RuTa3 (space group Fm-3m) was studied in PBEsol, where its mean density of states in a window of roughly ±0.2 eV centred on E_F equals 0.579 states/eV per atom, its average Fermi velocity equals 5.263 10⁵ m/s, its Voigt–Reuss–Hill shear modulus equals 93.69 GPa, its Hill-averaged Young's modulus equals 249.3 GPa, its elastic modulus C11 equals 395.1 GPa and its elastic modulus C12 equals 170.0 GPa.
Cr2Ta3 (space group I4/mmm) was studied in LDA, where its mean density of states in a window of roughly ±0.2 eV centred on E_F equals 1.049 states/eV per atom.